DFT results

formula & system & theory & remark & Bader charge on Co in the ground state [e] & final-state partial charge on Co from Bader analysis, including the charge of the core hole [e] & spin magnetic moment localised on the cobalt site in the ground state (GS) [μB] & Co atomic spin moment (core-hole state) [μB] & range (max − min) of Co 2p3/2 shifts over like atoms in the initial-state approximation [eV] \\
\hline
clean (0001) surface of cobalt & surface Co atom (bonded to 9 Co, and to C and Mo of the adsorbate; 0.1 Å above the adsorbate-free surface's top heavy atom; one of 3 alike) beside the adsorbed product of the step Mo(CO)6 → Mo(CO)5* + CO*, areal coverage of 1.19 per square nanometer & r2SCAN on r2SCAN+rVV10 geometries & the product may have lower forms & 0.01 & -0.09 & 1.75 & 0.41 & 0.08 \\